amorphous InGaZnO4, O atom (bonded to 3 In; 3.67 Å from the defect) at interstitial H (charge +1; as a hydroxyl; nearest metals In at 2.3 Å, Ga at 2.4 Å, In at 2.5 Å, Ga at 2.6 Å and Ga at 2.9 Å) by r2SCAN meta-GGA (remark: not checked against measurements; a learned potential made the glass; without the cell's charged background, about 0.2 eV higher per unit of positive charge; with the core hole its sign may differ) => initial-state O 1s core-level binding energy shift relative to the O average in the defect-free film -0.27 eV, O 1s BE shift (initial state only, same atom, defective minus pristine) 0.15 eV